DFT results

With PET-OMAD-S (machine-learned potential), we obtain for Al3PAs2 (I-4m2) a Voigt–Reuss–Hill shear modulus of 37.45 GPa, a Young's modulus (Voigt–Reuss–Hill average) of 95.77 GPa, a C11 of 130.8 GPa, a C12 of 30.87 GPa, a C13 of 55.27 GPa and a C33 of 104.8 GPa.